Mo1 Ti1 (space group No. 65), +1% uniaxial deformation along [001] / EAM (force field) (remark: doubtful: it relaxed to a cell whose proportions differ from the given one's by over 8%) / lowest ω_opt(Γ) (< 0 if imaginary): 110.1 cm^-1
ordered W0.25Mo0.75N (space group No. 10) / PET-OMAD-S (machine-learned potential) / lowest ω_opt(Γ) (< 0 if imaginary): -158.9 cm^-1
MoRu (space group P-6m2), -1.2% biaxial strain in the (0001) plane / PBEsol / lowest ω_opt(Γ) (< 0 if imaginary): 142.7 cm^-1
ZrNb5 (space group P2/m) / PBE / lowest ω_opt(Γ) (< 0 if imaginary): 57.59 cm^-1
ordered Hf0.2Zr0.8N (space group No. 87) / revPBE / lowest ω_opt(Γ) (< 0 if imaginary): 124.7 cm^-1
Ba2 F6 Sr1 (space group No. 164) / PBE / lowest ω_opt(Γ) (< 0 if imaginary): 60.17 cm^-1
stannite-type CZTSe, at 2 GPa / PBEsol / lowest ω_opt(Γ) (< 0 if imaginary): 52.15 cm^-1
H2 K1 O3 P1 S1 (space group No. 8) / PBEsol / lowest ω_opt(Γ) (< 0 if imaginary): 82.93 cm^-1 / mean high-frequency relative permittivity: 2.797 / polarization-averaged long-wavelength refractive index: 1.672
Al2PSb (space group R3m) / PBEsol / lowest ω_opt(Γ) (< 0 if imaginary): 69.83 cm^-1
Al1 As6 B5 (space group No. 6) / GFN1-xTB (tight binding) / lowest ω_opt(Γ) (< 0 if imaginary): -61.52 cm^-1
C3 Cr2 Nb4 (space group No. 164) / PET-OMat-S (machine-learned potential) / lowest ω_opt(Γ) (< 0 if imaginary): 51.66 cm^-1
ordered NaTa0.5Nb0.5O3 (space group No. 146) / PET-OMat-S (machine-learned potential) / lowest ω_opt(Γ) (< 0 if imaginary): 132.4 cm^-1
strontium nitride bromide (Sr2NBr) (space group No. 166) / PBE / lowest ω_opt(Γ) (< 0 if imaginary): 73.26 cm^-1 / mean high-frequency relative permittivity: 4.986 / polarization-averaged long-wavelength refractive index: 2.233
β-quartz silica / PBE / lowest ω_opt(Γ) (< 0 if imaginary): -56.72 cm^-1 / mean high-frequency relative permittivity: 2.354; vs lab value: SiO2 (amorphous): electronic permittivity = 2.25
ordered NiIn0.5Al1.5 (space group No. 42) / MACE-MPA-0 (machine-learned potential) / lowest ω_opt(Γ) (< 0 if imaginary): 114.3 cm^-1
Co4GeSi3 (space group P21) / SevenNet-l3i5 (machine-learned potential) / lowest ω_opt(Γ) (< 0 if imaginary): 109.6 cm^-1